compound & symmetry & theory & remark & result & experiment \\
\hline
Pb$_3$Os$_2$O$_8$ & P2 & r²SCAN & - & bulk modulus 101 GPa & - \\
Cr$_2$InC & P6$_3$/mmc & r²SCAN & - & volume 14 Å³ per atom & - \\
CsRb$_3$Au$_4$ & Pmm2 & r²SCAN & - & formation energy -0.3 eV per atom & - \\
Mn$_2$IrGe & P4/mmm & r²SCAN & - & shear modulus 78 GPa; Young's modulus 202 GPa & - \\
BaV3Rh5 & Pnma & r²SCAN & - & formation energy -0.2 eV per atom & - \\
Sc$_4$CS$_3$ & C2/m & r²SCAN & - & volume 17 Å³ per atom & - \\
theta-TaN & - & the RPA on formation and cohesion (on r²SCAN's orbitals) & - & formation energy by the RPA -1.26 eV per atom; cohesive energy by the RPA 7.68 eV per atom & TaN (B35 type, P6/mmm): formation enthalpy = -59 kcal/mol, or -1.28 eV/atom (298 K); TaN (hexagonal, P-62m): cohesive energy = 7.8 eV per atom (atomization enthalpy at 298 K, thermochemical cycle) \\
Fe$_2$Co$_3$Sb & P-3m1 & r²SCAN & - & magnetic moment 1.9 μB per atom & - \\
Ge5Se4S & Pnma & r²SCAN+rVV10 & - & magnetic moment 0.0 μB per atom & - \\
CaMn$_2$P$_2$ & I4/mmm & r²SCAN+rVV10 & - & magnetic moment 0.0 μB per atom & - \\
AuInHfO5 & P1 & r²SCAN & - & density 8.65 g/cm³; energy above competing phases 43 meV/atom; cohesive energy 5.32 eV/atom & - \\
LuPd$_2$ & Fd-3m & r²SCAN & - & magnetic moment 0.0 μB per atom & - \\
Pt$_2$CrTiO$_6$ & Cmmm & r²SCAN+U & - & formation energy -1.7 eV per atom & - \\
ZnBe$_3$Mo$_4$N$_8$ & Pm & r²SCAN & - & volume 9 Å³ per atom & - \\
BaCO$_3$ & P-62m & r²SCAN & - & density 3.96 g/cm³; energy above competing phases 131 meV/atom; cohesive energy 5.95 eV/atom & BaCO3 (witherite, Pnma): density = 4.29 g/cm³ \\
Sc$_3$B$_4$C & C2/m & r²SCAN & the magnetic order is undecided & magnetic moment 0.0 μB per atom & - \\
ReRuIr$_2$ & P-6m2 & r²SCAN & - & volume 14 Å³ per atom & - \\
Ti2Fe3Al & R-3m & PBEsol & - & density 6.26 g/cm³; energy above competing phases 109 meV/atom; states at Fermi level 0.67 per eV per atom & - \\
VMnFeGa & F-43m & r²SCAN & - & shear modulus 39 GPa; Young's modulus 105 GPa & - \\
TiO$_2$ & I-42d & r²SCAN & - & formation energy -3.2 eV per atom & TiO2 (rutile, P42/mnm): formation enthalpy = -226 kcal/mol (298 K) \\
NaPb$_3$PmO$_5$ & P-1 & r²SCAN & - & formation energy -1.9 eV per atom & - \\
LaTiSbS$_6$ & Cmc2$_1$ & r²SCAN+rVV10 & - & density 4.10 g/cm³; energy above competing phases 226 meV/atom; cohesive energy 4.48 eV/atom & - \\
Bi$_3$HfIr$_4$O$_{14}$ & R-3m & r²SCAN & - & formation energy -1.4 eV per atom & - \\
perovskite NaVF$_3$ & - & r²SCAN+U & - & calculated band gap 2.6 eV & - \\